First-principles data

With DFT (r2SCAN), we obtain for a tetragonal CsLaIr$_4$Si$_4$(001) slab (P4/mmm) (another termination) a surface energy of 0.52 J/m².
Calculations on orthorhombic Cs$_3$ScAs$_2$ (Ibam) with DFT (r2SCAN) yield a volume of 41.0 Å³ per atom.
Calculations on the (110) surface of AlSbO4 (P-421m) with r2SCAN+rVV10 yield an ionization potential of 7.96 eV.
Calculations on Zn5OS4 (I-4) with r2SCAN+U, scaled to measurement yield an energy of Mn²⁺'s emission from r2SCAN+U of 2.64 eV.